Calculated properties

| compound | space group | theory | result |
|---|---|---|---|
| Pb2ScInBr8 | P2/m | r2SCAN shifted to the HSE06 gap+SOC | refractive index at 589 nm in a direction 45° from the a axis 2.32; n at 589 nm along the indicatrix axis 44° from the crystallographic c axis 2.41; refractive index nb at 589 nm 2.51 |
| Nb1 O5 Se1 | P1, no. 1 | r2SCAN+rVV10 | elastic tensor component C24 3.9 GPa; elastic tensor component C25 -7.0 GPa; elastic tensor component C26 5.8 GPa; elastic tensor component C34 40.0 GPa; elastic tensor component C35 21.4 GPa; elastic tensor component C36 8.7 GPa |
| NaCaCeCl6 (sodium calcium cerium chloride) | P-31c, no. 163 | r2SCAN+U | modulus of the calcium nuclear quadrupole coupling e²Qq/h 0.635 MHz; highest nuclear quadrupole resonance frequency of calcium 0.136 MHz; main component Vzz of the EFG tensor at Cl -4.06 ×10²¹ V/m²; ηQ(Cl) 0.31; modulus of the chlorine nuclear quadrupole coupling e²Qq/h 8.03 MHz; highest nuclear quadrupole resonance frequency of chlorine 4.08 MHz |
| C6H7K2NO9S | P-1, no. 2 | r2SCAN+rVV10 | shear modulus 7.7 GPa; Young's modulus E 20.7 GPa; Poisson ratio 0.35; density 1.95 g/cc; hydrostatic bulk modulus 21.3 GPa; universal anisotropy index A^U 5.6 |
| Mg-Au-In compound Mg4Au2In5 | P2/m, no. 10 | r²SCAN | average Bader volume per Mg atom 6.7 Å³; average Bader volume per Au atom 30.3 Å³; average Bader volume per In atom 30.3 Å³ |
| Ge1 H1 Te1 | P-1, no. 2 | r2SCAN+rVV10 | main component Vzz of the EFG tensor at Ge -3.85 ×10²¹ V/m²; ηQ(Ge) 0.62; modulus of the germanium nuclear quadrupole coupling e²Qq/h 18.3 MHz; highest nuclear quadrupole resonance frequency of germanium 2.95 MHz; main component Vzz of the EFG tensor at H 3.17 ×10²¹ V/m²; ηQ(H) 0.01 |
| CaLa2Te4 (calcium lanthanum telluride) | P2/m, no. 10 | HSE | calculated energy band gap 1.34 eV |
| Cd4 S1 Se3 | Pmn2_1, no. 31 | r2SCAN+rVV10 | conduction-band effective mass 0.12 m_0 |
| Sr-Rh-Bi compound SrRhBi2 | Cmcm, no. 63 | r2SCAN+rVV10 | volume-normalized absorption cross section of a small nanosphere in water (400–700 nm) 21 μm²/μm³; volume-normalized absorption cross section of a small nanosphere in water (700–1350 nm) 7.5 μm²/μm³ |
| TaRhSi (tantalum rhodium silicide) | Pnma, no. 62 | r²SCAN | volume-normalized absorption cross section of a small nanosphere in water (400–700 nm) 12 μm²/μm³; volume-normalized absorption cross section of a small nanosphere in water (700–1350 nm) 3.0 μm²/μm³ |
| Sr-Pd-Bi compound SrPdBi2 | Cmcm, no. 63 | r2SCAN+rVV10 | density of states at the Fermi energy including spin-orbit interaction 0.37 per eV per atom |
| Ag-Zn-In compound Ag3ZnIn | P-1, no. 2 | r²SCAN | main component Vzz of the EFG tensor at In -2.21 ×10²¹ V/m²; ηQ(In) 0.95; modulus of the indium nuclear quadrupole coupling e²Qq/h 41.3 MHz; highest nuclear quadrupole resonance frequency of indium 6.35 MHz |